formula, case, theory, Wiberg bond index of the Si–Sn bond to the leaving group, intrinsic atomic orbital (IAO) charge on the Si center [e], IAO-derived partial atomic charge on the Sn being displaced [e]
the second intermediate in the aqueous oxidation of the Si-Sn bond of SiF3-SnH3 (a cluster model of SiGeSn) by H2O2, "3 further explicit waters, etchant at 1 mol/L, multistep oxidation; at this point: adduct", ωB97M-V/SMD//B3LYP-D4, 0.79, 1.61, 0.32